Calculated properties

gas-phase ion-pair formation e⁻ + GaMe(CF3) → Ga(CF3)⁺ + CH3⁻ + e⁻ | PBE0-D3(BJ)//ωB97X-D3(BJ) (remark: not checked against measurements) | thermodynamic energy threshold E_thr at 0 K 9.79 eV
e + MoO(NH2) → O + Mo(NH2)+ + 2e (dissociative ionization, gas phase) | PBE0-D3(BJ)//ωB97X-D3(BJ) (remark: not checked against measurements) | thermodynamic energy threshold E_thr at 0 K 13.08 eV
reaction [Co(NO3)(H2O)5]⁺(aq) ⇌ [Co(NO3)(OH)(H2O)4](aq) + H⁺(aq), ligand, in any protonation state: nitrate | ωB97M-V/C-PCM//B3LYP-D4 with no outer waters and a literature proton hydration energy (remark: the same calculation in ωB97M-V/SMD missed its lab check) | pKa value at 25 °C 8.6
Ir (iridium) [Fm-3m, no. 225], unsupported 0.67-nm-thick nanosheet with (111) faces, made, slab of 3 atomic layers, ordered F adlayer (7.8 atoms/nm²) on the top surface, 300 K, transport along [1-21] | PBEsol on rescaled r2SCAN geometries (remark: not checked against measurements) | ballistic conductance per unit width at E − EF = -0.2 eV 14.8 G₀/nm | ballistic conductance per unit width at E − EF = -0.1 eV 14.7 G₀/nm | ballistic conductance per unit width at E − EF = +0.1 eV 14.8 G₀/nm | ballistic conductance per unit width at E − EF = +0.2 eV 14.9 G₀/nm